{"compound": "LiAsF6", "space_group": "R-3", "system": "Li vacancy, in the growth that favours it most", "method": "r²SCAN with HSE06 band edges", "remark": "further charges may be stable", "formation energy in the +1 charge state with the Fermi level at the valence band maximum [eV]": 1.16, "formation energy in the 0 charge state with the Fermi level at the valence band maximum [eV]": 0.93, "formation energy in the -1 charge state with the Fermi level at the valence band maximum [eV]": 3.86}
{"compound": "Bi2B8O15", "space_group": "P-1", "method": "r2SCAN meta-GGA", "calculated minimum direct band gap [eV]": 5.21, "calculated energy gap including spin-orbit interaction [eV]": 4.19}
{"compound": "CrSe2", "space_group": "P-3m1", "method": "r²SCAN+rVV10", "energy of exfoliation [meV Å⁻²]": 29.4, "E_exf per atom [meV atom⁻¹]": 105, "monolayer density of states at the Fermi level [per eV per atom]": 0.59, "single-layer work function Φ [eV]": 6.06, "monolayer total magnetic moment [μB per formula unit]": 2.3}
{"compound": "YAM (Al2Y4O9)", "system": "Y_i center", "method": "DD-RSH-CAM", "remark": "further charges may be stable", "acceptor ionization energy (-1/0) [eV]": 6.77, "(-1/0) CTL below the CBM [eV]": 0.98, "(-3/-1) CTL above the VBM [eV]": 7.32, "(-3/-1) CTL below the CBM [eV]": 0.43}
{"compound": "monoclinic BiAc2Rb3S6", "space_group": "C2/m", "system": "Zr_Ac center, under the most favorable growth conditions for the defect", "method": "r²SCAN+rVV10 with HSE06 band edges", "remark": "further charges may be stable", "ΔHf (EF = E_VBM + Eg/2) [eV]": 0.36}
{"compound": "rutile SnO2", "space_group": "P42/mnm", "system": "Ga on Sn's site next to Zn on Sn's site", "method": "HSE06 hybrid DFT", "remark": "the host may rearrange around Ga_Sn–Zn_Sn(-1)", "E_bind for Ga_Sn⁻¹ + Zn_Sn⁰ → (Ga_Sn-Zn_Sn)⁻¹ (energy released on pairing) [eV]": 0.81}
{"compound": "orthorhombic ZnDy2S4", "space_group": "Pnma", "system": "S_Zn center", "method": "HSE06 hybrid DFT", "remark": "4f levels left out", "(+1/+2) CTL above the VBM [eV]": 0.83, "(+1/+2) CTL below the CBM [eV]": 2.49, "(0/+1) CTL above the VBM [eV]": 0.89, "donor ionization energy (0/+1) [eV]": 2.43, "(-2/0) CTL above the VBM [eV]": 1.38, "(-2/0) CTL below the CBM [eV]": 1.94}
{"compound": "orthorhombic Al4CaS7", "space_group": "Pmn21", "system": "V_Al center, Wyckoff site 4b, x = 0.25, y = 0.84, z = 0.73", "method": "r²SCAN with HSE06 band edges", "(-3/-1) CTL above the VBM [eV]": 2.60, "(-3/-1) CTL below the CBM [eV]": 1.91}